| Compound | Space group | Method | Constant-volume specific heat (Cv, 298 K) [J/g·K] |
|---|---|---|---|
| triclinic C$_{10}$H$_{12}$Br$_{2}$CuN$_{4}$O$_{2}$ | P$\bar{1}$, No. 2 | r²SCAN+rVV10 | 0.721 |
| CrSn(PO4)2 | P21/m | r²SCAN+U | 0.544 |